Calculated properties

Crystal & Symmetry & Theory & Remark & Result \\
\hline
rhombohedral Y2ScGaN4 (yttrium scandium gallium nitride) & #160 & PET-OMAD-S (machine-learned potential) & - & elastic constant C44 78.21 GPa; Poisson's ratio (Hill average) 0.320; longitudinal speed of sound in a polycrystal 6.841 km/s; transverse speed of sound in a polycrystal 3.519 km/s; elastic Debye temperature 509.2 K \\
trigonal Cd6S2Se3Te & #156 & GGA-PBEsol & - & elastic constant C44 12.65 GPa; Poisson's ratio (Hill average) 0.370; longitudinal speed of sound in a polycrystal 3.609 km/s; transverse speed of sound in a polycrystal 1.638 km/s; elastic Debye temperature 181.3 K \\
CaInAlGe2 & P3m1 & PET-OMAD-S (machine-learned potential) & - & elastic constant C44 19.19 GPa; Poisson's ratio (Hill average) 0.292; longitudinal speed of sound in a polycrystal 4.230 km/s; transverse speed of sound in a polycrystal 2.292 km/s; elastic Debye temperature 268.4 K \\
trigonal intermetallic TiCuAl3 & #156 & PET-MAD-S 1.6 (machine-learned potential) & - & elastic constant C44 61.70 GPa; Poisson's ratio (Hill average) 0.258; longitudinal speed of sound in a polycrystal 6.861 km/s; transverse speed of sound in a polycrystal 3.921 km/s; elastic Debye temperature 511.8 K \\
Nb3GaC2 & P63/mmc & PET-OMAD-S (machine-learned potential) & - & elastic constant C44 135.2 GPa; Poisson's ratio (Hill average) 0.263; longitudinal speed of sound in a polycrystal 6.487 km/s; transverse speed of sound in a polycrystal 3.678 km/s; elastic Debye temperature 515.8 K \\
CdGa4Sb4Se & R3m & GGA-PBEsol & - & elastic constant C44 23.83 GPa; Poisson's ratio (Hill average) 0.272; longitudinal speed of sound in a polycrystal 3.967 km/s; transverse speed of sound in a polycrystal 2.222 km/s; elastic Debye temperature 241.1 K \\
BaLiMg2 & P4/mmm & HSE & - & elastic constant C44 10.92 GPa \\
tetragonal intermetallic WPt2Cu & #123 & SevenNet-l3i5 (machine-learned potential) & doubtful: it relaxed to a cell whose proportions differ from the given one's by over 8% & elastic constant C44 86.59 GPa; Poisson's ratio (Hill average) 0.330; longitudinal speed of sound in a polycrystal 4.310 km/s; transverse speed of sound in a polycrystal 2.173 km/s; elastic Debye temperature 295.2 K \\
MgHgZn2Te4 & P-4m2 & SevenNet-l3i5 (machine-learned potential) & - & elastic constant C44 22.29 GPa; Poisson's ratio (Hill average) 0.324; longitudinal speed of sound in a polycrystal 3.284 km/s; transverse speed of sound in a polycrystal 1.677 km/s; elastic Debye temperature 175.1 K \\
tetragonal CuNbGe (copper niobium germanide) & #139 & PET-OMat-S (machine-learned potential) & - & elastic constant C44 64.23 GPa; Poisson's ratio (Hill average) 0.288; longitudinal speed of sound in a polycrystal 5.507 km/s; transverse speed of sound in a polycrystal 3.003 km/s; elastic Debye temperature 403.4 K \\
tetragonal intermetallic Pt5AuIn2 & #139 & PET-OMAD-S (machine-learned potential) & - & elastic constant C44 74.19 GPa; Poisson's ratio (Hill average) 0.365; longitudinal speed of sound in a polycrystal 3.901 km/s; transverse speed of sound in a polycrystal 1.797 km/s; elastic Debye temperature 238.5 K \\
rhombohedral CdHgZn5Se7 (cadmium mercury zinc selenide) & #160 & MACE-MPA-0+D3(BJ) (machine-learned potential) & - & elastic constant C44 15.89 GPa; Poisson's ratio (Hill average) 0.348; longitudinal speed of sound in a polycrystal 3.812 km/s; transverse speed of sound in a polycrystal 1.842 km/s; elastic Debye temperature 212.2 K \\
YGaSe3 & P3m1 & MACE-MPA-0+D3(BJ) (machine-learned potential) & - & elastic constant C44 12.36 GPa; Poisson's ratio (Hill average) 0.286 \\
tetragonal K2InH5 (potassium indium hydride) & #123 & PET-MAD-S 1.6+D3(BJ) (machine-learned potential) & - & elastic constant C44 10.65 GPa; Poisson's ratio (Hill average) 0.237; longitudinal speed of sound in a polycrystal 3.498 km/s; transverse speed of sound in a polycrystal 2.054 km/s; elastic Debye temperature 262.7 K \\
cubic intermetallic LaNiBi & #216 & HISS+SOC & - & elastic constant C44 28.71 GPa; Poisson's ratio (Hill average) 0.275; longitudinal speed of sound in a polycrystal 3.855 km/s; transverse speed of sound in a polycrystal 2.148 km/s; elastic Debye temperature 243.9 K \\
B4CO4 & I-4 & PET-OMAD-S (machine-learned potential) & - & elastic constant C44 280.3 GPa; Poisson's ratio (Hill average) 0.160; longitudinal speed of sound in a polycrystal 12.72 km/s; transverse speed of sound in a polycrystal 8.099 km/s; elastic Debye temperature 1409 K \\
tetragonal intermetallic Mg2WPt3 & #123 & MACE-MPA-0 (machine-learned potential) & - & elastic constant C44 98.23 GPa; Poisson's ratio (Hill average) 0.288; longitudinal speed of sound in a polycrystal 4.379 km/s; transverse speed of sound in a polycrystal 2.389 km/s; elastic Debye temperature 317.2 K \\
rhombohedral CaSc2TiO6 (calcium scandium titanium oxide) & #146 & MACE-MPA-0 (machine-learned potential) & - & elastic constant C44 64.47 GPa; Poisson's ratio (Hill average) 0.298; longitudinal speed of sound in a polycrystal 7.976 km/s; transverse speed of sound in a polycrystal 4.275 km/s; elastic Debye temperature 618.1 K \\
CuAgZnGeS4 & I-4 & PET-OMAD-S (machine-learned potential) & - & elastic constant C44 37.21 GPa; Poisson's ratio (Hill average) 0.344; longitudinal speed of sound in a polycrystal 4.869 km/s; transverse speed of sound in a polycrystal 2.376 km/s; elastic Debye temperature 295.4 K \\
VRuNi & P-6m2 & PET-OMat-S (machine-learned potential) & - & elastic constant C44 51.00 GPa; Poisson's ratio (Hill average) 0.345; longitudinal speed of sound in a polycrystal 6.016 km/s; transverse speed of sound in a polycrystal 2.926 km/s; elastic Debye temperature 419.7 K \\
tetragonal CuTlSe2 (copper thallium selenide) & #115 & DFT-LDA & - & elastic constant C44 28.83 GPa; Poisson's ratio (Hill average) 0.360; longitudinal speed of sound in a polycrystal 3.526 km/s; transverse speed of sound in a polycrystal 1.650 km/s; elastic Debye temperature 191.1 K \\
cubic intermetallic VWMoRu & #216 & r²SCAN & - & elastic constant C44 114.9 GPa; Poisson's ratio (Hill average) 0.312; longitudinal speed of sound in a polycrystal 6.019 km/s; transverse speed of sound in a polycrystal 3.147 km/s; elastic Debye temperature 428.4 K \\
Mg3ZnGa2Al3 & P-62m & SevenNet-0 (machine-learned potential) & - & elastic constant C44 10.38 GPa; Poisson's ratio (Hill average) 0.399; longitudinal speed of sound in a polycrystal 4.635 km/s; transverse speed of sound in a polycrystal 1.899 km/s; elastic Debye temperature 241.9 K \\
hexagonal Mg4Pd2SnGe (magnesium palladium tin germanide) & #187 & PET-MAD-S 1.6 (machine-learned potential) & - & elastic constant C44 31.88 GPa; Poisson's ratio (Hill average) 0.297; longitudinal speed of sound in a polycrystal 4.673 km/s; transverse speed of sound in a polycrystal 2.509 km/s; elastic Debye temperature 312.7 K \\